Simulation summary

At the r²SCAN level, Sb on the Te site (SbTe) (site 3 of 3) in Ag2SnTe3 (Cc) (5.56% Sb-doped) shows an a of 7.853 Å, a b-axis length of 13.66 Å, a cell parameter along the c axis of 7.897 Å, a mean dopant–neighbour distance over the 4 closest atoms of 2.721 Å and a volume change per atom of -0.432 %.